Cs5La6CuSe12 [P321, trigonal] was studied in r2SCAN+rVV10, where its shear modulus equals 15 GPa and its Young's modulus (Y) equals 38 GPa.
Lu7HfW11SbO48 [P1] was studied in r2SCAN, where its shear modulus equals 45 GPa and its Young's modulus (Y) equals 115 GPa.
Within r2SCAN+U, CaFe2O4 [Cmcm, orthorhombic] is found to have a shear modulus of 91 GPa and a Young's modulus (Y) of 233 GPa.
FeNi2Pd3 [Cmmm] was studied in r2SCAN, where its compression modulus equals 190 GPa.
the HfTiO4 (11-1) surface [P2/c, monoclinic] was studied in r2SCAN, where its surface formation energy equals 1.2 J m⁻².
Within r2SCAN, the TaNbBC (010) surface [Cmcm, orthorhombic] (remark: on the Nb side of (010), O nearest to Nb, H to B) is found to have a kinetic barrier to dissociation of surface-bound H2O with the r2SCAN meta-GGA of 0.08 eV and a r2SCAN TS energy for H2O dissociation relative to the gas-phase molecule and clean surface of -0.84 eV.
Within r2SCAN, WMo [Cmmm] is found to have a volume per atom of 16 Å^3/atom.
Within r2SCAN, Ni21In2P6 [Fm-3m, cubic] is found to have a compression modulus of 203 GPa.
the Hf2ZrGe3 (120) surface [Pnma, orthorhombic] was studied in r2SCAN, where its surface formation energy equals 1.3 J m⁻².
BaO6 [Ccce, orthorhombic] was studied in r2SCAN+rVV10, where its maximum local magnetic moment equals 0.31 μB, its magnetization equals 0.00 T and its energy by which FM order is favored over the best competing order equals -4 meV per magnetic atom.
Li4MgGe2Se7 [Cc, monoclinic] was studied in the study of doping limits (r2SCAN+rVV10, against HSE06's band edges), where its E_pin(p-type) − E_VBM equals 0.81 eV, its n-type doping limit below the conduction band minimum equals 1.38 eV and its minimum of the electron and hole doping limits equals 0.81 eV.
Ti3Au2C2 [R-3m] was studied in r2SCAN, where its compression modulus equals 175 GPa.
Li8MgNi [P4/nmm] was studied in r2SCAN, where its volume per atom equals 19 Å^3/atom.
Within HSE06, ZnAl2SiN4 [Pc] is found to have an assured electron density-of-states effective mass (HSE06) of 0.34 m₀ and a minimum direct CB1–CB2 splitting near the CBM (HSE06, up to 5 eV) of 1.52 eV.
CsSc3HfGeN3 [Cmcm] was studied in PBEsol, where its magnetization M equals 0.0 μB/atom.
Na2ZnNiO4 [C2/c, monoclinic] was studied in r2SCAN, where its shear modulus equals 74 GPa and its Young's modulus (Y) equals 185 GPa.
Within r2SCAN, the (101) surface of Li4CuGa2SbS8 [P-42m] is found to have a surface formation energy of 0.6 J m⁻².
Ti2NbCd2N2 [R3m, rhombohedral] was studied in r2SCAN, where its shear modulus equals 68 GPa and its Young's modulus (Y) equals 176 GPa.
Within r2SCAN, orthorhombic Al2Mo3O12 is found to have a mass density of 3.42 g/cm^3, an energy relative to competing phases of -27 meV/atom and a cohesive energy (E_coh) of 5.87 eV atom⁻¹.
Within r2SCAN, the Ba3Mo2O9 (11-26) surface [R-3c, rhombohedral] is found to have a surface formation energy of 0.6 J m⁻².
Within r2SCAN, the (110) surface of BeB2O4 [I-4] is found to have a surface formation energy of 1.4 J m⁻².
Li2Zn3Sn2S8 [P-4] was studied in r2SCAN, where its volume per atom equals 22 Å^3/atom.
Ra4TiO6 [Cmcm, orthorhombic] was studied in r2SCAN, where its compression modulus equals 72 GPa.
2H-MoSe2 was studied in r2SCAN, where its magnetization M equals 0.0 μB/atom.